[PET-OMAD-S (machine-learned potential)] Y5GaN6 [P-6m2]: enthalpy of formation = -1.4 eV per atom
[PBEsol+D3(BJ)] InGa2AlO6 [Cm]: enthalpy of formation = -2.2 eV per atom
[GGA-PBE] HfNbTe4 [P2/m] (remark: doubtful: it includes the strain energy of another functional's geometry): enthalpy of formation = -0.6 eV per atom
[PBE+D4] In3AlGa2P6 [P31m]: enthalpy of formation = -0.3 eV per atom
[GGA-PBEsol] Sn2CGe [P3m1]: enthalpy of formation = 0.6 eV per atom
[LDA] AgSb2Au [Cmmm]: enthalpy of formation = 0.2 eV per atom
[GGA-PBEsol] Co4HfZrSi4 [Cmmm] (remark: doubtful: it includes the strain energy of another functional's geometry): enthalpy of formation = -0.8 eV per atom
[r²SCAN] CuPF4 [R-3m]: enthalpy of formation = -1.4 eV per atom
[GGA-PBEsol] W3MoGeSi7 [Pmm2]: enthalpy of formation = -0.4 eV per atom
[PBE+D3(BJ)] AgGaSSe [R3m]: enthalpy of formation = 0.0 eV per atom
[SevenNet-0 (machine-learned potential)] La2PbHfO6 [R-3]: enthalpy of formation = -3.0 eV per atom
[revPBE+D3(BJ)] wurtzite ZnS [P63mc]: enthalpy of formation = -0.9 eV per atom [experiment: ZnS (β, F-43m): formation enthalpy = -203 kJ/mol]